We ran ωB97M-V/SMD//B3LYP-D4 with no outer waters on Zr(HPO4)(OH)3(H2O)2⁻ (aq) (distorted octahedral, singlet, ligand bound by 1 phosphoryl O, protonated at phosphoryl O; ligand, in any protonation state: phosphate) and found that its IAO partial charge of Zr is 1.71 e, its partial charge of the coordinated HPO4 group in the intrinsic atomic orbital basis is -1.44 e, its mean q_IAO per OH ligand is -0.48 e, its average IAO charge per water ligand is 0.08 e and its max q_IAO(H) is 0.426 e. When an O atom (bonded to 2 Si at 1.60 to 1.68 Å with an angle of 146°; 3.0 Å from the defect's centre; 1.0 Å into the amorphous SiO2 from the Si/SiO2 interface at the channel's upper face) at a Si dangling bond (backed by three Si) (charge -1; 0.4 Å into the Si from the Si/SiO2 interface at the channel's upper face) in a stack of HfO2/SiO2 on Si(001) (model 2) is calculated with r2SCAN ΔSCF on HSE06 geometries (remark: atoms' shifts narrowly missed their lab check; one small model of the interface), the ΔBE (O 1s, same atom, with defect minus without) is -0.52 eV. We ran r²SCAN on interstitial hydrogen in amorphous indium gallium zinc oxide (In:Ga:Zn = 2:1:1) (171-atom sample no. 5, Fermi level at the conduction band minimum, against ½H2) (remark: a learned potential made the glass; not checked against measurements) and found that its defect formation energy at the lowest-energy site, q = +1 is -1.59 eV and its most-stable-site formation energy (charge -1, only hydridic H counted at -1) is 0.95 eV. We ran r2SCAN on r2SCAN+rVV10 geometries on an N atom (in C6H18N3Sn; bonded to 2 C and Sn, and to Ir of the surface; one of 2 alike) of reacted Sn(NMe2)4 (split into C6H18N3Sn (on Ir) and C2H6N (on Ir)) on bare Ir(111) (coverage 0.98 per nm²) (remark: other products may be lower) and found that its atoms-in-molecules (AIM) charge on N in the ground state is -1.16 e, its QTAIM charge of N in the presence of the core hole, including the hole's charge is -1.16 e, its core-hole-induced increase in the adsorbate's Bader electron count (overestimates CT) is 0.72 and its spread of the N 1s initial-state shifts across like atoms (highest minus lowest) is 0.11 eV. When Be replacing Al at the 180° (10-10) DW in wurtzite-phase AlN (the zigzag inversion boundary IDB*, charge -1, one defect per 93 Å² of wall) is calculated with PBEsol on r2SCAN+rVV10 geometries (remark: not checked against measurements; uncorrected for its images' field, which can attract the wall), the binding energy between defect and domain wall, Eb > 0 for attraction is 0.143 eV and the magnitude of the defect energy difference between the two domains is 0.000 eV. When the reaction [C3H8N]* + Hf(NMe2)4 → NMe2* + [C3H8N]Hf(NMe2)3* (Hf(NMe2)4 = tetrakis(dimethylamido)hafnium) at a full inhibitor layer of trimethylamine (bound by NMe3 → C3H8N* + ½ H2; 3.2 per nm²), less one molecule per cell, on clean (0001) facet of Ru (1.57 nm² cell) is calculated with optB88-vdW//r2SCAN+rVV10 (remark: not checked against measurements), the ΔEr for forming the adsorbed products from the non-interacting reactants is -0.43 eV. We ran transition-state theory on r2SCAN+rVV10 on the reaction AlEt3 → C6H14Al* + H* (by C-H scission; AlEt3 = triethylaluminium) at a full inhibitor layer of butanethiol (bound by BuSH → C4H9S* + ½ H2; 5.9 per nm²) on clean (110) facet of Mo (1.54 nm² cell, gas at 10 Pa) (remark: not checked against measurements; a structure isn't fully relaxed; from a constrained structure, not a true saddle; the inhibitors move aside, over an unknown barrier; with estimated vibrations) and found that its Arrhenius activation energy referenced to the adsorbed state at 250 °C is 2.92 eV, its log10 of the attempt frequency for reaction from the adsorbed state in s⁻¹ at 250 °C is 10.7, its log10 of the surface reaction rate constant relative to the adsorbed state, k in s⁻¹, T = 250 °C is -17.5 and its log10 of the reaction probability per surface collision at 250 °C is -30.7. We ran transition-state theory on rev-vdW-DF2//r2SCAN+rVV10 on the reaction Ge2H6(g) → GeH3* + GeH3* (dissociative adsorption; GeH3 goes to the Si atom and GeH3 to the As atom) at the two atoms of one dimer (bare Si and bare As) on otherwise H-terminated Si(001)-(2×1) (2.36 nm² cell) (remark: r2SCAN+rVV10 missed its lab check on barriers) and found that its log10 of the reaction rate per free site in s⁻¹ from the gas at 1 Torr and 400 °C is 0.7, its log10 of the reaction rate per free site in s⁻¹ from the gas at 1 Torr and 600 °C is 1.1, its log10 of the reaction rate per free site in s⁻¹ from the gas at 1 Torr and 800 °C is 1.4, its log10 of the reaction rate per free site in s⁻¹ from the gas at 1 Torr and 1000 °C is 1.6, its log₁₀ of the first-order rate constant for reaction from the adsorbed state, in s⁻¹, at 400 °C is 8.8 and its log₁₀ of the first-order rate constant for reaction from the adsorbed state, in s⁻¹, at 600 °C is 9.7. We ran transition-state theory on r2SCAN+rVV10 on the reaction O-H* + AlMe2(OiPr) → O-AlMe(OiPr)* + CH4 (AlMe2(OiPr) = isopropoxodimethylaluminium) on a-Al2O3 (7.2 OH/nm²) (1.11 nm² cell, gas at 10 Pa) (remark: this method missed its lab check on sticking probabilities; includes a surface proton's move; one patch of a glass that a learned potential made; the slab has a lower form; with estimated vibrations) and found that its log10 of the attempt frequency for reaction from the adsorbed state in s⁻¹ at 250 °C is 13.7 and its log10 of the surface reaction rate constant relative to the adsorbed state, k in s⁻¹, T = 250 °C is 6.3. We ran harmonic transition-state theory on rev-vdW-DF2 on the elementary step N2H4* → 2NH2* on HfN(100) (Hf/N-terminated) (remark: this method missed its lab check on barriers; the program warned about an electronic state) and found that its decadic logarithm of the forward rate coefficient in s⁻¹ at 200 °C is 11.6, its decadic logarithm of the forward rate coefficient in s⁻¹ at 300 °C is 12.0, its decadic logarithm of the forward rate coefficient in s⁻¹ at 400 °C is 12.2, its log10 kb (s⁻¹ per site, unit coverages) at 300 °C is -12.8 and its log₁₀ of the surface reaction probability per collision from the gas phase at 300 °C is 0.0. When SiBr2Cl(a) → SiBrCl(a) + Br(a) on the Si-terminated (112) face of the tetragonal polymorph of MoSi2 is calculated with RPBE//rev-vdW-DF2 (remark: not checked against measurements), the reaction energy with each species adsorbed separately is -0.22 eV. When the gas-phase reaction SiF3(NiPr2) → SiF3(NHiPr) + propene is calculated with ωB97M(2)//PBE0-D3(BJ) (remark: not checked against measurements), the enthalpy of activation, ΔH‡, at T = 298 K for one step is 293.4 kJ mol⁻¹. We ran PBEsol on r2SCAN+rVV10 geometries on a shorted capacitor of wurtzite Al0.67Sc0.33N (0001) between B-ended ZrB2(0001) electrodes (8 cation planes thick, ordered alloy with zigzag chains of the rarer cation, AlB2-type ZrB2 strained to fit the film, abrupt single-domain model) (remark: the same calculation in HSE06 missed its lab check) and found that its electron Schottky barrier height with polarization pointing away from the interface is 0.99 eV, its n-type Schottky barrier with polarisation pointing towards the interface is 2.02 eV, its hole barrier Φh at the interface with negative bound polarization charge is 2.03 eV and its p-type Schottky barrier with polarisation pointing towards the interface is 1.01 eV. When a perovskite SrHfO3 supercell of 8 formula units with 1 Hf replaced by Y and 1 H added interstitially (lowest arrangement found, stress-free, space group P1, pseudocubic axes a ≤ b ≤ c) is calculated with PBEsol on r2SCAN+rVV10 geometries (remark: not checked against measurements), the mean Born dynamical charge of yttrium in the a direction is 4.50 e, the mean Born charge of yttrium in the b direction is 3.67 e, the mean Y Born charge Z* parallel to the c axis is 4.41 e, the mean Born dynamical charge of oxygen in the a direction is -2.70 e, the mean Born charge of oxygen in the b direction is -2.61 e and the mean O Born charge Z* parallel to the c axis is -2.68 e. When N on O's site in amorphous In-Ga oxide (In:Ga = 1:1) (at an O site originally bonded to Ga at 1.89 Å, Ga at 1.92 Å, In at 2.16 Å, Ga at 2.20 Å) is calculated with HISS (remark: a learned potential made the glass; not checked against measurements, and a related check on crystals missed; one site in one model; includes a lasting rearrangement of the glass), the charge-state transition level (+1/-1) under the CBM is 1.32 eV and the charge-state transition level (+1/-1) referenced to the VBM is 2.47 eV. When a vacant germanium site in rutile GeO2 (in its lowest form at each charge) is calculated with DD-r2SCAN (remark: the same atoms are lower as another defect; a doubtful state; the supercell may bias an open shell's anisotropy; not checked against measurements), the dE_f/dε for biaxial strain in the (001) plane, tension positive, q = 0 is -315 meV/% and the strain derivative of the defect formation energy under uniaxial tension along [100], charge state 0 is -83 meV/%. When the band of the scissor of NH2 bonded to Ga (the 3rd highest in wavenumber of 4 such; 2 modes per cell) on GaN(0001) covered by 3/4 ML NH2 + 1/4 ML NH3 at Ga atop sites (1.0 nm² cell) is calculated with rev-vdW-DF2 (remark: the slab has an unscreened polarization field), the harmonic band position averaged over modes with intensities as weights is 1531 1/cm. When a zirconium atom occupying a carbon lattice site in 4H-SiC (on the 2a site with 4 Si neighbours at a mean 1.89 Å) is calculated with r2SCAN with HSE06 band edges (remark: a charge may not be stable), the highest stable charge q is 4 e. When ZnO (P63mc) with Mo on 2.08% of the Zn sites (8.8×10²⁰ cm⁻³) (periodic array of neutral dopants, at the undoped r2SCAN lattice, no spin-orbit coupling) is calculated with TASK on r2SCAN geometries (remark: not checked against measurements), the impurity potential seen by electrons 1.05 eV from EC at a crystal momentum transfer of 0.60 Å⁻¹ (rms matrix element × V_cell) is 34 eV Å³. We ran transition-state theory on optB88-vdW//r2SCAN+rVV10 on the reaction [C2H6N]* + HfI4 → I* + [C2H6N]HfI3 at a full inhibitor layer of bis(dimethylamino)dimethylsilane (bound by SiMe2(NMe2)2 → SiC4H12N* + C2H6N*; 1.3 per nm²) on clean (110) facet of W (1.48 nm² cell, gas at 10 Pa) (remark: not checked against measurements; an unconfirmed saddle; with estimated vibrations) and found that its log10 of net reaction events per site per second at 150 °C, disregarding competing reactions is -3.8, its log10 of net reaction events per site per second at 250 °C, disregarding competing reactions is -3.3 and its log10 of net reaction events per site per second at 350 °C, disregarding competing reactions is -3.0. When gaseous Zr(MeCp)2Me⁻ (singlet, anion of: methylbis(methylcyclopentadienyl)zirconium) is calculated with B2GP-PLYP-D3(BJ)//ωB97X-D3(BJ) (remark: a ground state's spin is unsure), the singlet–triplet splitting ΔEST (triplet minus singlet, no ZPE) is 0.20 eV. When substitutional B on one Si site 1.9 Å below the Si-terminated PtSi(011) surface (axes b < a < c) is calculated with rev-vdW-DF2, the height of B relative to the top atomic plane of the clean surface is -1.13 Å, the B displacement from the ideal lattice site is 0.74 Å, the nearest-neighbor B–Pt distance is 2.20 Å, the nearest-neighbor B–Si distance is 2.34 Å, the atoms-in-molecules (AIM) charge of boron is 0.21 e and the maximum atomic displacement d_max in the host is 0.27 Å. We ran r2SCAN+rVV10 on the polar Pca2₁ phase of Hf0.5Zr0.5O2 with 12.5 cat.% Gd and compensating vacancies on 3.12% of O sites ((111) film at -2% biaxial strain, one quasi-random Hf14Zr14Gd4O62 cell) (remark: not checked against measurements) and found that its εr^S (static, mean) is 22.6, its out-of-plane static relative permittivity of the film, strain-clamped is 23.8, its mean optical dielectric constant is 4.77, its εaa(0) at fixed strain, a being the long axis is 19.9, its κ along b (static, fixed strain) is 23.1 and its εcc(0) at fixed strain, c being the polar axis is 24.9. We ran HSE on a zinc atom occupying an aluminum lattice site in 2H-AlN (charge -1) and found that its separation between the zinc atom and each of its 3 nearest nitrogen atoms is 2.01 Å, its stretching force constant between zinc and each of its 3 nearest nitrogen atoms is 5.8 eV/Å², its interatomic distance r(Zn–N) to the 4th closest N atom is 2.03 Å and its bond-stretching force constant k between Zn and its 4th closest N atom is 4.8 eV/Å².